DFT results

## Li3TlI4 (space group Cmmm)
PBEsol results
formation energy: -1.2 eV/atom

## Ni2Ag3 (space group R-3m)
LDA results
remark: doubtful: it includes the strain energy of another functional's geometry
formation energy: 0.3 eV/atom

## Hf2GaN (space group P63/mmc)
MACE-MPA-0 (machine-learned potential) results
formation energy: -1.1 eV/atom

## KBe4Sb3 (space group P4/mmm)
MACE-MPA-0 (machine-learned potential) results
formation energy: 0.1 eV/atom

## Ag2RuBr6 (space group R-3)
PBEsol results
remark: doubtful: it includes the strain energy of another functional's geometry
formation energy: -0.4 eV/atom

## NaInTe2 (space group I-42d)
HSE06 results
formation energy: -0.7 eV/atom

## Cu6InGa (space group P-6m2)
SCAN+rVV10 results
formation energy: 0.0 eV/atom

## NaGaBr3 (space group C2/m)
PBEsol results
formation energy: -1.2 eV/atom

## InGa3Al2P6 (space group P3m1)
PBEsol results
formation energy: -0.4 eV/atom

## Ag2Ga2GeO6 (space group C2/m)
PBEsol results
formation energy: -1.4 eV/atom

## ScNbO4 (space group Cmc21)
PBEsol results
formation energy: -3.0 eV/atom

## RhCuAg4 (space group Pmmm)
r2SCAN results
formation energy: 0.2 eV/atom